DFT results

r2SCAN+U fit to orders predicts that Cs2MnF5 (space group P4/mmm) has a spin-wave bandwidth (total-energy mapping method) of 19 meV, a Curie-Weiss temperature from energy mapping of -147 K, a spin-wave velocity (total-energy mapping) of 12.0 km s⁻¹ and a molecular-field Néel point (fit to ordered spin states) of 145 K. In the lab, Cs2MnF5 (phase not stated) shows a Curie-Weiss temperature of -345 K (magnetic susceptibility).
r2SCAN gives Na$_{2}$Fe$_{5}$O$_{8}$ (space group P1) a V/N of 13.4 Å^3/atom.
r2SCAN predicts that SrCa2TeO6 (space group P21) has a density of 4.82 g/cm3 and an atomization energy per atom of 5.14 eV atom⁻¹.
r2SCAN predicts that KAgReCl$_{6}$ (space group P4$_{2}$/mmc) has a largest altermagnetic band splitting of 0.11 eV, a mean altermagnetic band splitting of 0.018 eV and an energy of the lowest non-altermagnetic order relative to the lowest altermagnetic order of 1.6 meV per magnetic atom.
r2SCAN+D3 predicts that AsCl5 (space group I41/amd) has a V/N of 29.6 Å^3/atom.
r2SCAN+rVV10 gives LiY2CuTe4 (space group P3m1) a density of 5.37 g/cm3, a formation energy with respect to competing phases of 28 meV atom⁻¹ and an atomization energy per atom of 4.33 eV atom⁻¹.
r2SCAN gives AgBiO$_{2}$ (space group C2/c) a density of 7.95 g/cm3, a formation energy with respect to competing phases of 74 meV atom⁻¹ and an atomization energy per atom of 3.50 eV atom⁻¹.
PBE gives Zr4CrSi3 (space group I4/mcm) a ΔH$_{f}$ of -0.72 eV atom⁻¹.
r2SCAN predicts that Ag$_{2}$VO$_{4}$ (space group P-1) has a density of 5.05 g/cm3, a formation energy with respect to competing phases of 67 meV atom⁻¹ and an atomization energy per atom of 4.43 eV atom⁻¹.
HSEsol gives BaSrAg4Se4 (space group P4/mmm) a V/N of 23.4 Å^3/atom.
r2SCAN gives lithium orthotitanate (space group Fmm2) a ΔH$_{f}$ of -2.54 eV atom⁻¹.
r2SCAN+rVV10 predicts that Ba$_{3}$BiO$_{3}$Br$_{3}$ (space group Pnma) has a magnetic moment of 0.00 μ_B/atom.